DFT results

Q: What does VASP and PySCF (embedded CASSCF) give for Cs2NaInF6:Cr³⁺ at 2 GPa?
A: The E(²E_g) is 2.443 eV, the energy difference between the ⁴T_2 absorption and emission maxima is 0.341 eV and the emission photon energy is 1.404 eV.

Task: estimate the embedded-cluster CASCI(3,5) on r²SCAN orbitals result for Rb2NaAlF6:Cr³⁺ at 8 GPa.
Answer: E(²E_g) 1.962 eV, energy difference between the ⁴T_2 absorption and emission maxima 0.307 eV and emission photon energy 1.626 eV

Task: estimate the DFT code and PySCF (periodic CASCI) result for Rb2NaGaF6:Cr3+ (3 GPa).
Answer: E(²E_g) 1.950 eV, ⁴T_2 vertical excitation energy 1.885 eV and emission photon energy 1.497 eV

Task: estimate the embedded-cluster CASCI(3,5) on r²SCAN orbitals result for Cs2KScF6:Cr3+ (1 GPa).
Answer: E(²E_g) 1.971 eV, energy difference between the ⁴T_2 absorption and emission maxima 0.350 eV and emission photon energy 1.374 eV